EuCuGa3 (I4mm) by r²SCAN+U => Curie-Weiss temperature θ_CW -31 K
Pb2Se5 (P1) by r²SCAN+rVV10 => rms vibrational amplitude of lead along a single axis at T = 298 K 0.146 Å, rms vibrational amplitude of selenium along a single axis at T = 298 K 0.128 Å
Ta3P6TeO24 (R3) by r2SCAN => rms displacement of O along c at 298 K 0.131 Å, √⟨u_⊥c²⟩ of O at 298 K 0.127 Å
NaCaVF6 (P42nm) by r²SCAN + spin-orbit coupling => magnetic anisotropy energy density 0.11 MJ/m³, MAE 0.085 meV per magnetic atom
Ba2Ca2P2S (I4/mmm), hole carriers by r²SCAN + spin-orbit coupling (remark: The undoped crystal's own electrons and holes change the coefficient by 10 μV/K or more up to 10¹⁹ per cm³ at 900 K, and the second set's often at heavier doping and lower temperature too. Those values hang on the gap, and on giving electrons and holes the same relaxation time. r2SCAN usually makes a gap too narrow. HSE06 gives these bands a gap of 1.13 eV) => thermoelectric power at 900 K and a carrier density of 1e+18 cm⁻³ 23 μV/K
Ni4In (I4/m) by r2SCAN => magnetic Curie temperature 145 K
pseudowollastonite-type BaGeO3, F replacing O, Wyckoff position 8f (0.22, 0.41, 0.39), at the chemical potential limit most favorable to the defect by r²SCAN with HSE06 band edges => formation energy with the Fermi level at midgap 0.37 eV
Rb3K2AuBi2 (R-3m) by r²SCAN+rVV10 => EFG tensor eigenvalue V_zz for Au -45.1 ×10²¹ V/m², gold electric field gradient (EFG) asymmetry parameter 0.00
MnTe (Pnma) by r²SCAN + spin-orbit coupling => manganese orbital moment m_orb for S ∥ c 0.036 Bohr magnetons, Mn orbital moment for magnetization along the b axis 0.027 Bohr magnetons
Y3AuIn3Ge2 (P-62m), 197Au Mössbauer spectrum by r2SCAN => QS(Au) -0.76 mm/s, EFG tensor eigenvalue V_zz for Au -7.20 ×10²¹ V/m², gold electric field gradient (EFG) asymmetry parameter 0.00
Cmcm ZrSi2(010) on P-3m1 Nd2O2Se(01-11) by r²SCAN+rVV10 => interfacial dipole shift 1.48 eV
RbBaScSi3O9 (P21/c), O-site vacancy, Wyckoff position 4e (0.1, 0.71, 0.0), at the chemical potential limit most favorable to the defect by r²SCAN with HSE06 band edges (remark: further charges may be stable) => formation energy with the Fermi level at midgap 0.79 eV
SiSeS (Ima2) by r²SCAN+rVV10 => S a-axis RMS displacement at 298 K 0.120 Å, RMS atomic displacement (S, b axis, 298 K) 0.155 Å, rms displacement of S along c at 298 K 0.157 Å
α-Al2O3, Hf–Cl defect pair (Hf_Al–Cl_O) by HSE06 (remark: the host may rearrange around Cl_O–Hf_Al(-3); some electrons of Cl_O–Hf_Al(-3) may be the host's own; a lower state of Cl_O–Hf_Al(-3) may be missing; shallow levels aren't counted) => most negative stable charge state -3 e
film of sulvanite-type Cu3VSe4(110) on tetragonal InGaP2(112) [zincblende (110)] by r²SCAN+rVV10 => work of separation 0.75 J m⁻², interfacial dipole shift 1.34 eV
chalcopyrite AgInSe2 by GW (G0W0@r²SCAN) => calculated smallest valence-to-conduction band separation at the same k-point 1.05 eV, calculated E_g (with SOC) 1.02 eV, calculated lowest direct energy gap with spin–orbit effects 1.02 eV; vs expt.: band gap 1.18 eV, band gap 1.24 eV (chalcopyrite, direct)